First-principles data

When gaseous BaF2⁻ (doublet, anion of: barium difluoride) is calculated with ωB97X-D3(BJ), the distance from central Ba to ligand F is 2.283 Å and the F–Ba–F angle is 113 degrees.